MACE-MPA-0 (machine-learned potential) predicts that TiSn3S6Se2 in Cm has a cell volume per atom of 24 Å³/atom.

rigid-ion Morse (force field) predicts that SrCaZrTiO6 in P4_2/m has a cell volume per atom of 13 Å³/atom.